HISS gives interstitial C near the interface of SiO2 on the polar faces of 4H-SiC (0.9 Å into the amorphous SiO2 from interface 2, the C face, (000-1), of 4H-SiC against SiO2, bonded to 2 O + 1 Si at charge +1, bonded to 2 O + 2 Si at charge -2, Fermi level at the VBM of 4H-SiC, against graphite) (remark: one site in one model; includes a wider rearrangement of the stack; not checked against measurements) a formation energy of the defect with charge q = 0 of 2.29 eV.

r2SCAN with HSE06 band edges + a polaron self-interaction correction predicts that Sr_Hf in monoclinic HfO2 has a zero-phonon energy for electron capture at a centre of charge -1 of 4.30 eV, a relaxation energy E_rel (electron capture, initial charge -1) of 1.33 eV, a mean phonon energy of the q → q − 1 electron-capture transition with q = -1 of 64 meV, a lower-bound Huang-Rhys factor for capture of an electron by the defect with charge -1 of 20.6, a classical electron capture barrier ΔEb (initial charge -1) of 1.66 eV and a spectral width of the emission at T = 300 K (e⁻ capture, initial q = -1) of 0.75 eV.

binary-encounter-Bethe (BEB) theory on Hartree-Fock orbitals with an ωB97M-V threshold gives gaseous RuClBr2 (name: dibromochlororuthenium) (remark: not checked against measurements; Hartree-Fock's electronic state may differ from DFT's) a maximum total electron ionization cross section σ_max of 14.6 Å² and an E(σ_max) for electron-impact ionization of 70 eV.

HSE06 gives an O vacancy in amorphous Ga-Zn oxide (Ga:Zn = 1:2) (156-atom sample no. 1) (remark: a learned potential made the glass; not checked against measurements; the RPA puts such levels lower in energy) a (+2/0) charge transition level below the conduction band minimum, between the most stable site of each charge state of 0.12 eV.

ωB97M-V//r2SCAN+rVV10 predicts that NH3 adsorbed on fluorinated anatase TiO2(101), with 5.2 terminal F and 5.2 bridging F per nm² (coverage 0.86 per nm², intact) (remark: not checked against measurements) has an electronic adsorption energy ΔE_ads, exothermic negative of -0.70 eV.

r2SCAN+rVV10 on rev-vdW-DF2 geometries predicts that one Au atom on a perfect, vacancy-free 1H-NbS2 ML sheet (freestanding) (remark: not checked against measurements; noisy, as this method makes the sheet falsely magnetic) has an out-of-plane migration barrier through the layer from the landing site of 3.10 eV.

RPBE predicts that (10-15)[1-210] symmetric tilt grain boundary in hcp Re (remark: not checked against measurements; may depend on the cell's size) has a work of separation of the interface of 4.47 J/m².

transition-state theory on PBE0-D3(BJ) predicts that the gas-phase reaction As(OEt)3 → AsH(OEt)2 + MeCHO (remark: not checked against measurements) has a log10 of the HPL rate constant k∞ in s⁻¹ at 200 °C of -9.3, a log10 of the HPL rate constant k∞ in s⁻¹ at 300 °C of -5.4 and a log10 of the HPL rate constant k∞ in s⁻¹ at 400 °C of -2.7.

PBEsol on r2SCAN geometries gives 1/2[1-10](111) slip in GaSb (F-43m, #216) (shuffle-set slip, εzz = −3% (z along the slip-plane normal), with the work term for the corresponding constant stress) (remark: not checked against measurements) an unstable stacking energy, atoms relaxed laterally as well as along the fault normal of 746 mJ/m².

r2SCAN+rVV10//rev-vdW-DF2 predicts that the reaction SiBr2I2* → SiBrI2* + Br* on Si-terminated C49-TiSi2(021) (axes a < c < b) (remark: not checked against measurements; the surface itself rearranges; an adsorbate has partly split) has a reaction energy for separately adsorbed reactants and products of -1.75 eV.

RPBE gives Rh(111)-supported Cu3 cluster (putative global minimum, unreacted with the surface) (remark: the same calculation in r2SCAN+rVV10 missed its lab check) an island binding energy per atom with respect to well-separated adatoms (> 0 if bound) of 0.21 eV, an energy required to detach a single atom from the cluster onto the bare surface as an isolated adatom of 0.42 eV, a formation energy per atom relative to the bulk metal of 0.25 eV and an Eb = (E_slab + n E_atom − E_cluster/slab)/n of 2.79 eV.

HSE06 on r2SCAN geometries gives 3C-SiC (F-43m) with In on 3.7% of the Si sites (1.8×10²¹ cm⁻³) (periodic array of neutral dopants, at the undoped r2SCAN lattice, no spin-orbit coupling) (remark: not checked against measurements; its carriers are neither clearly free nor bound) an energy shift of the bottom of the conduction band on doping, with the cores of the host atoms lined up of 0.105 eV, a retained spectral weight at the conduction band minimum (CBM) of 97 %, an In contribution to the conduction band minimum of 3.6 % and a CB edge exchange splitting (minority spin minus majority spin) of 0.005 eV.

BEEF-vdW on rev-vdW-DF2 geometries predicts that an ordered monolayer of the phosphonic acid C4H11O3P (R-PO(OH)2 → RPO3H* + ½ H2, R = butyl) on clean Cu(100) single-crystal surface (2-molecule cell, 4.51 molecules/nm²) (remark: not checked against measurements) has an energy of reaction per attached molecule starting from the unfunctionalised substrate and the gas (negative if downhill) of -1.47 eV and a bare-surface work function Φ0 of 4.73 eV.

r2SCAN with semicore states predicts that an In atom (bonded to 6 O at 2.11 to 2.41 Å) in amorphous 1:2:1 indium-gallium-zinc oxide (pristine, quenched model 4) (remark: such values missed their lab check, which had only other elements; a learned potential made the glass) has a ¹¹⁵In NQCC (C_Q) of 143 MHz.

PBEsol ΔSCF on r2SCAN geometries gives a Hf atom (bonded to 6 O at 2.01 to 2.15 Å; 3.1 Å into the orthorhombic Hf0.5Zr0.5O2 from the electrode's outer plane that the polarization points away from) in a stack of orthorhombic Hf0.5Zr0.5O2 between W(001) electrodes with 6.0 more O per nm² (remark: atoms' shifts narrowly missed their lab check; one small model of the interface; the stack has a lower, rebuilt form; the shift's zero is unsure by a few tenths of an eV; the frozen core made Hf's shifts 21% too large in test molecules) a Hf 4f XPS chemical shift referenced to the mean line of atoms 3 to 5.5 Å from the metal in orthorhombic Hf0.5Zr0.5O2 of -0.05 eV, an initial-state part of the Hf 4f shift (relative to the mean line 3 to 5.5 Å from the metal in the orthorhombic Hf0.5Zr0.5O2) of -0.01 eV and a final-state (screening) part of the Hf 4f shift (relative to the mean line 3 to 5.5 Å from the metal in the orthorhombic Hf0.5Zr0.5O2) of -0.04 eV.

r2SCAN predicts that O interstitial in an amorphous In-Zn mixed oxide (In:Zn = 2:1 by moles of metal) (at a site where it rests at charge 0 as a peroxide ion, with O bonded to Zn at 1.96 Å, In at 2.20 Å, In at 2.56 Å, and O bonded to Zn at 2.03 Å, In at 2.23 Å) (remark: a learned potential made the glass; not checked against measurements, and a related check on crystals missed; one site in one model) has a (0/2-) thermodynamic transition level above the valence band edge of 0.44 eV.

ωB97M(2) with measured sublimation enthalpies gives the reaction Ru(EtCp)2(g) + 14 HCOOH(g) → Ru(s) + 28 CO(g) + 23 H2(g) (remark: the same calculation in ωB97M-V missed its lab check) a reaction enthalpy at 298 K of 22.64 eV.

LC-ωPBE-D3(BJ)/SMD//B3LYP-D4 predicts that the aqueous cleavage of the Ge-O bond of GeH2(GeH3)-OH (a cluster model of germanium) by HCl (3 further explicit waters, etchant at 1 mol/L, its parts already together, associative path) (remark: this method missed its lab check) has an activation free energy at 25 °C (largest rise from the reactants or any earlier minimum) of 23.4 kJ mol⁻¹ and a base-10 logarithm of the per-bond Eyring rate in s⁻¹ at 25 °C and a pre-associated etchant concentration of 1 mol L⁻¹ of 8.7.

PBEsol on r2SCAN geometries predicts that dissolved Cu in ZrN (Fm-3m) (rich limits set by the pure elements or spontaneous vacancies, ignoring other compounds) (remark: the same calculation in r2SCAN missed its lab check) has an activation energy for Zr-vacancy-mediated diffusion at equilibrium under Zr-rich conditions, referenced to the most stable site of 7.46 eV, an activation energy for N-vacancy-mediated diffusion at equilibrium under Zr-rich conditions, referenced to the most stable site of 2.98 eV, an activation energy for Zr-vacancy-mediated diffusion at equilibrium under N-rich conditions, referenced to the most stable site of 2.93 eV and an activation energy for N-vacancy-mediated diffusion at equilibrium under N-rich conditions, referenced to the most stable site of 10.34 eV.

HSE06 (partly with r2SCAN force constants) + T-matrix and Boltzmann transport predicts that a vacancy on the O sublattice of ZnInGaO4 (R3m, #160) (RTA at 300 K, ordered model, O site with 3 Ga and 1 Zn neighbors, q = +2, defect density 1e20 cm⁻³, without phonon-carrier scattering) (remark: the same calculation in r2SCAN missed its lab check on dopants that give free carriers; the defect's scattering is probably a little low; the change in the bonds probably reaches beyond the atoms calculated; the real, disordered material conducts heat much less well; a lower structure may have been missed; this charge state may not be the stable one) has a phonon frequency at 50% thermal conductivity accumulation of 1.5 THz and a phonon MFP at 50% thermal conductivity accumulation of 220 nm.

PBE0-D3(BJ)/SMD//B3LYP-D4 with 12 explicit outer waters gives the aqueous equilibrium [Ru(OH)3(H2O)3] ⇌ [Ru(OH)4(H2O)2]⁻ + H⁺ (remark: the same calculation in ωB97M-V/SMD missed its lab check; the method's mean absolute error on like measurements is 2.2 log units) a pKa (25 °C) of 7.1.

PBE0-D3(BJ)//ωB97X-D3(BJ) gives the dissociative attachment process e + ReO2F2 → O⁻ + ReOF2 in the gas phase (remark: not checked against measurements) a 0 K thermochemical threshold energy of 4.27 eV.

r2SCAN predicts that SiC (F-43m, #216) (stretched along [110], otherwise unconstrained) has a d_min(Si–C) at peak stress (neighbor pairs of the unstrained lattice) of 1.85 Å and a longest Si-C distance at maximum stress among pairs that are neighbours in the undeformed lattice of 2.20 Å.

ωB97X-D3(BJ) gives gaseous InMe2(OAc)⁻ (doublet, rearranged, anion of: (acetato)dimethylindium) a shortest d(In–C) of 2.203 Å and a shortest d(In–O) of 2.201 Å.

PBEsol on r2SCAN+rVV10 geometries predicts that Y substituting for Zr paired with an O vacancy at the 180° domain wall on (010) in polar orthorhombic (Pca2₁) ZrO2 (wall propagation by O passage through the cation plane, tetragonal mode flipped with zero polar-layer shift (local Pbca stacking), total defect charge +1, sites (0, 0, 0) and (0.25, -0.25, 0.25) of the nonpolar prototype cell, 3-fold O site, areal pair density 1/(54 Å²)) (remark: not checked against measurements) has a domain-wall motion barrier without the defect, for the same wall area of 0.650 eV.

harmonic transition-state theory on r2SCAN+rVV10//rev-vdW-DF2 gives CH3CCHC(CH3)O* → CH3CCHCCH3* + O* on the Al-terminated RuAl(100) surface (remark: the same calculation in rev-vdW-DF2 missed its lab check on barriers) a log10(kf/s⁻¹) at 200 °C of 7.6, a log10(kf/s⁻¹) at 300 °C of 8.6, a log10(kf/s⁻¹) at 400 °C of 9.3 and a common logarithm of the rate constant of the back reaction in s⁻¹ per site, at 300 °C and unit coverages of 4.7.

HISS gives interstitial O near the interface of Si4O5N2 on Si(001) (8.1 Å into the Si from interface 1, bonded to 2 Si at charge 0, Fermi level at the VBM of Si, against O2 molecules) (remark: one site in one model; not checked against measurements) a formation energy of the defect with charge q = 0 of -2.95 eV.

r2SCAN+rVV10 predicts that a free-standing (100) film of 8 cation layers cut from tetragonal (P42/nmc) ZrO2 (indexed on a 3.6 × 3.6 × 5.2 Å cell, with 2 × (O replaced by 2 F) on each face per 37 Å² cell) (remark: not checked against measurements) has a surface stress along the 5.20 Å cell edge (tensile positive) of -0.41 N/m, a surface stress perpendicular to the 5.20 Å cell edge (tensile positive) of 0.38 N/m and an absolute value of the shear surface stress τxy with x parallel to the 5.20 Å lattice vector of 0.01 N/m.

r2SCAN gives Sb_Hf in ordered Hf0.5Zr0.5O2 (Cmmm, #65) a shortest Sb–O separation, defect charge +1 of 2.00 Å and a displacement of Sb from the lattice site in charge state +1 of 0.00 Å.

optB88-vdW//rev-vdW-DF2 gives the surface step Ti(NH)(ads) → Ti(ads) + NH(ads) on TiN(100) with mixed N/Ti termination (remark: the same calculation in rev-vdW-DF2 missed its lab check) an intrinsic activation energy of the surface step, from the adsorbed reactant of 2.17 eV.

DD-PBE0 on HSE06 geometries predicts that F_i in α-quartz SiO2 (charge state 0, total spin 1/2, approximate point group C1) has a total net spin on fluorine atoms of 0.00 electrons, a total net spin on oxygen atoms of 1.01 electrons and a total net spin on silicon atoms of -0.01 electrons.

r2SCAN + T-matrix and Boltzmann transport gives Al on In's site in bixbyite In2O3 (Ia-3) (S6-symmetric In site, neutral) (remark: this method missed its lab check) a lattice thermal conductivity κL (300 K, 1e17 defects/cm³) of 13.4 W/m·K, a lattice thermal conductivity at 300 K for a defect concentration of 1 × 10¹⁸ cm⁻³ of 13.4 W/m·K, a phonon thermal conductivity at 300 K and a defect density of 1 × 10¹⁹ cm⁻³ of 13.3 W/m·K, a κph (T = 300 K, N_def = 1 × 10²⁰ cm⁻³) of 12.6 W/m·K and a kL (300 K, defect conc. 1e21 cm⁻³) of 9.45 W/m·K.